First-principles data

We ran r2SCAN on r2SCAN+rVV10 geometries on intact adsorbed SOCl2 on bare, unpassivated (100) TiN (at a coverage of 0.86/nm²) (remark: partly dissociated, with a bond stretched by over 18%; at best metastable, as a reacted form is lower) and found that its post-adsorption work function φ is 4.22 eV.